HfGe2F8 (C2/m, monoclinic) by r²SCAN+rVV10 -> enthalpy of formation -3.0 eV per atom
CuGaSeS (I2_12_12_1, orthorhombic) by r²SCAN+rVV10 -> enthalpy of formation -0.6 eV per atom
Dy3GaO6 (Cmc21) by HSE -> enthalpy of formation -3.3 eV per atom
ordered CuTe0.75Se0.25 (Pmn2_1, orthorhombic) by r²SCAN -> enthalpy of formation -0.1 eV per atom
La6AlSi2 (Immm, orthorhombic) by r²SCAN -> enthalpy of formation -0.5 eV per atom
RbIrAs (P4/nmm, tetragonal) by optB86b-vdW -> enthalpy of formation -0.4 eV per atom
Zn16TeSe15 (Cm) by r²SCANh -> enthalpy of formation -0.9 eV per atom
PrCuGa2 (Cmmm, orthorhombic) by r²SCAN -> enthalpy of formation -0.6 eV per atom
laitakarite (Bi4Se3) by r²SCAN+rVV10 -> enthalpy of formation -0.3 eV per atom
zircon-type ScVO4 by r²SCAN+U -> enthalpy of formation -3.1 eV per atom
Al2MoO6 (P4_2/mnm, tetragonal) by r²SCAN -> enthalpy of formation -2.7 eV per atom
Th2S3-type Ti2O3 by r²SCAN+rVV10 -> enthalpy of formation -3.2 eV per atom [observed: Ti2O3 (β, R-3c): formation enthalpy -1520.9 kJ/mol (298 K)]
Hf4NiN2 (Cmcm, orthorhombic) by r²SCAN -> enthalpy of formation -1.3 eV per atom
Pt7In (Fm-3m, cubic) by r²SCAN -> enthalpy of formation -0.2 eV per atom
LuYO2(O2) (Cm, monoclinic) by r²SCAN -> enthalpy of formation -3.2 eV per atom
CePd2Sn2 (P21/m) by r²SCAN -> enthalpy of formation -0.8 eV per atom